First-principles data

Calculations on AlCuPt2 (Cmmm, orthorhombic) with DFT-HSE06 yield a longitudinal speed of sound in a polycrystal of 4.685 km/s, a transverse speed of sound in a polycrystal of 2.390 km/s and an elastic Debye temperature of 332.2 K. With MACE-MPA-0 (machine-learned potential), we obtain for RuTaK2O6 (Fm-3m, cubic) (remark: not the ground state) a longitudinal speed of sound in a polycrystal of 6.844 km/s, a transverse speed of sound in a polycrystal of 3.781 km/s and an elastic Debye temperature of 538.1 K.